Calculated properties

DFT (PBE) predicts that Sc2Nb2AlGa3Sb4 (Cm) has an electronic density of states near the Fermi level (within about 0.4 eV) of 0.431 states/eV per atom. DFT-LDA gives β-LiAl (No. 227) an electronic density of states near the Fermi level (within about 0.4 eV) of 0.167 states/eV per atom. DFT (PBEsol) gives a neutral Ti vacancy in rhombohedral TiNiSi₄ (No. 166) (24-atom cell) an electronic density of states near the Fermi level (within about 0.4 eV) of 0.327 states/eV per atom. DFT (PBEsol) predicts that Zn replacing Co (next to 8 Co and 4 Mn) in tetragonal MnCo₆Pt (No. 123) (8.33% Zn) has an electronic density of states near the Fermi level (within about 0.4 eV) of 1.342 states/eV per atom, a spin polarization near E_F of -27.21 %, a cell spin magnetic moment of 22.23 Bohr magnetons and a largest atomic spin magnetic moment of 2.630 Bohr magnetons. DFT (PBEsol) predicts that Sr2TiMnO6 (P4/mmm) (remark: not the ground state; doubtful) has an electronic density of states near the Fermi level (within about 0.4 eV) of 0.113 states/eV per atom and a spin polarization near E_F of 81.94 %. DFT (r2SCAN) gives rhombohedral In₂NAs (No. 160) an electronic density of states near the Fermi level (within about 0.4 eV) of 0.157 states/eV per atom. DFT (PBE) predicts that P replacing C in rhombohedral HfZrCN (No. 160) (1 in 7) has an electronic density of states near the Fermi level (within about 0.4 eV) of 0.246 states/eV per atom. r²SCAN+SOC predicts that cubic Mo₆InAs (No. 200) has an electronic density of states near the Fermi level (within about 0.4 eV) of 0.505 states/eV per atom. PW91 gives C15 RbBi₂ (remark: doubtful) an electronic density of states near the Fermi level (within about 0.4 eV) of 0.564 states/eV per atom. DFT (PBE) predicts that trigonal Pt₄S₂SbSe₅ (No. 156) (far pair) has an electronic density of states near the Fermi level (within about 0.4 eV) of 0.266 states/eV per atom. DFT (PBE) gives Pb replacing Al (site 1 of 5) in trigonal WMoAl₁₀ (No. 149) (3.33% Pb) an electronic density of states near the Fermi level (within about 0.4 eV) of 0.215 states/eV per atom. DFT (PBEsol) predicts that P substituting for N (next to 2 Hf and 4 Ti) in HfTiN2 (P4/mmm) (12.5% P) has an electronic density of states near the Fermi level (within about 0.4 eV) of 0.300 states/eV per atom. DFT (r2SCAN) predicts that trigonal HfOTe (No. 156) (remark: doubtful: the average over energy may be far from the value at the Fermi level itself, and can even change the other way) has an electronic density of states near the Fermi level (within about 0.4 eV) of 0.315 states/eV per atom. PBE+D3(BJ) gives a neutral Hf vacancy in trigonal HfTiTe₄ (No. 164) (24-atom cell) an electronic density of states near the Fermi level (within about 0.4 eV) of 0.578 states/eV per atom. DFT (PBE) gives trigonal Ge₃Si₂C₃ (No. 156) an electronic density of states near the Fermi level (within about 0.4 eV) of 0.121 states/eV per atom. DFT (r2SCAN) predicts that Cr replacing vanadium in VO₂(R) (25% Cr) has an electronic density of states near the Fermi level (within about 0.4 eV) of 0.333 states/eV per atom, a spin polarization near E_F of 98.28 %, a cell spin magnetic moment of 5 Bohr magnetons and a largest atomic spin magnetic moment of 2.700 Bohr magnetons. DFT-LDA gives tetragonal Ba₂HfTaO₆ (No. 123) an electronic density of states near the Fermi level (within about 0.4 eV) of 0.190 states/eV per atom. rev-vdW-DF2 predicts that L12 HfRh₃ has an electronic density of states near the Fermi level (within about 0.4 eV) of 0.931 states/eV per atom. DFT (r2SCAN) predicts that a neutral C vacancy (site 1 of 4) in monoclinic GeSi₉C₄ (No. 8) (42-atom cell) has an electronic density of states near the Fermi level (within about 0.4 eV) of 0.128 states/eV per atom. DFT (PBE) predicts that Cr substituting for V (site 2 of 2) in V2TaTiC4 (P2/c) (12.5% Cr) has an electronic density of states near the Fermi level (within about 0.4 eV) of 0.428 states/eV per atom, a spin polarization near E_F of 1.30 %, a cell spin magnetic moment of 1.404 Bohr magnetons and a largest atomic spin magnetic moment of 1.269 Bohr magnetons. MS2 gives Hf replacing Nb (next to 6 C) in trigonal Nb₂W₃C₂N₃ (No. 156) (25% Hf) an electronic density of states near the Fermi level (within about 0.4 eV) of 0.271 states/eV per atom. DFT (r2SCAN) gives Co replacing Ti in NiAs-type TiAs (under -0.8% of biaxial strain in the (0001) plane, 1 in 18) an electronic density of states near the Fermi level (within about 0.4 eV) of 0.665 states/eV per atom, a spin polarization near E_F of 3.30 %, a cell spin magnetic moment of 3.503 Bohr magnetons and a largest atomic spin magnetic moment of 1.545 Bohr magnetons. DFT (PBE) predicts that MnSb (P63/mmc) has an electronic density of states near the Fermi level (within about 0.4 eV) of 0.797 states/eV per atom, a spin polarization near E_F of -29.42 % and a largest atomic spin magnetic moment of 2.932 Bohr magnetons. Experimentally, MnSb (P63/mmc) has an ordered moment of 3.3 μB (NiAs type, powder, for Mn, 293 K, magnetic form factor extrapolated to zero scattering vector, neutron diffraction). DFT (PBEsol) predicts that monoclinic ZrGaH₃ (No. 15) has an electronic density of states near the Fermi level (within about 0.4 eV) of 0.208 states/eV per atom. DFT-LDA gives hexagonal YNi₅ (No. 191) an electronic density of states near the Fermi level (within about 0.4 eV) of 1.249 states/eV per atom, a spin polarization near E_F of -5.62 % and a largest atomic spin magnetic moment of 0.077 Bohr magnetons. DFT-LDA predicts that a neutral Ni vacancy in rhombohedral Co₃NiSi₄ (No. 146) (32-atom cell) has an electronic density of states near the Fermi level (within about 0.4 eV) of 0.345 states/eV per atom. DFT (PBE) predicts that P replacing C in tetragonal HfNbCN (No. 123) (12.5% P) has an electronic density of states near the Fermi level (within about 0.4 eV) of 0.350 states/eV per atom. DFT-LDA gives F replacing O (4-fold site) in tetragonal Sr₂ZrRuO₆ (No. 87) (8.33% F) an electronic density of states near the Fermi level (within about 0.4 eV) of 0.361 states/eV per atom, a spin polarization near E_F of -49.94 %, a cell spin magnetic moment of 2.964 Bohr magnetons and a largest atomic spin magnetic moment of 1.091 Bohr magnetons. DFT-LDA gives Sn3Ge (P-4m2) an electronic density of states near the Fermi level (within about 0.4 eV) of 0.070 states/eV per atom and a ΔE_mix vs. Fd3̄m Ge and Fd3̄m Sn of 42.33 meV atom⁻¹. rev-vdW-DF2 predicts that Cl replacing S (site 3 of 4) in hexagonal TaMo₃S₈ (No. 187) (1 in 24) has an electronic density of states near the Fermi level (within about 0.4 eV) of 0.335 states/eV per atom. rev-vdW-DF2 predicts that Br replacing S (next to 3 Zr) in trigonal ZrPtS₂Se₂ (No. 156) (1 in 8) has an electronic density of states near the Fermi level (within about 0.4 eV) of 0.212 states/eV per atom. PBE+rVV10L gives rhombohedral MoIr (No. 166) an electronic density of states near the Fermi level (within about 0.4 eV) of 0.819 states/eV per atom.